Computed values

Bi4Ta2O11 (P-1) was studied in TM (remark: doubtful: it includes the strain energy of another functional's geometry), where its energy of formation equals -2.0 eV/atom.